Calculated properties

Calculations on tungsten trioxide (001) deposited on hafnium triselenide (001) with r2SCAN+rVV10 with HSE06 band edges yield an E_v(WO₃) - E_v(HfSe₃) of -2.37 eV and an E_c(WO₃) - E_c(HfSe₃) of -1.54 eV.
With r2SCAN+rVV10 with HSE06 band edges, we obtain for Cmce P(010) on P-4m2 CdZnTe2(100) [zincblende (110)] an E_v(P) - E_v(CdZnTe₂) of 0.66 eV and an E_c(P) - E_c(CdZnTe₂) of -0.47 eV.
With r2SCAN+rVV10, we obtain for gallium arsenide (110) deposited on AlInAs₂ (100) [zincblende (110)], lattice match 3 (remark: this method missed its lab check) an E_v(GaAs) - E_v(AlInAs₂) of 0.18 eV and an E_c(GaAs) - E_c(AlInAs₂) of -0.03 eV.
With r2SCAN+rVV10 with HSE06 band edges, we obtain for tantalum(V) nitride (001) deposited on RbErS₂ (0001) (remark: 4f levels left out) an E_v(Ta₃N₅) - E_v(RbErS₂) of -1.93 eV and an E_c(Ta₃N₅) - E_c(RbErS₂) of -2.86 eV.
With r2SCAN+rVV10 with HSE06 band edges, we obtain for Ba₃As₁₄ (001) deposited on LiC (011) an E_v(Ba₃As₁₄) - E_v(LiC) of 0.19 eV and an E_c(Ba₃As₁₄) - E_c(LiC) of -2.70 eV.
Calculations on hexagonal gallium nitride (101̄0) deposited on 6H silicon carbide (0001)A, lattice match 2 with r2SCAN+rVV10 with HSE06 band edges (remark: this method missed its lab check) yield an E_v(GaN) - E_v(SiC) of -0.75 eV and an E_c(GaN) - E_c(SiC) of -0.46 eV.
With r2SCAN+rVV10 with HSE06 band edges, we obtain for CaIn₂P₂ (101̄0) deposited on cesium auride (110) an E_v(CaIn₂P₂) - E_v(CsAu) of 1.64 eV and an E_c(CaIn₂P₂) - E_c(CsAu) of 1.71 eV.
With HSE06 hybrid DFT, we obtain for beryllium telluride (110) deposited on Ga₂AsP (100) [zincblende (110)] (remark: not checked against measurements) an E_v(BeTe) - E_v(Ga₂AsP) of 0.07 eV and an E_c(BeTe) - E_c(Ga₂AsP) of 0.68 eV.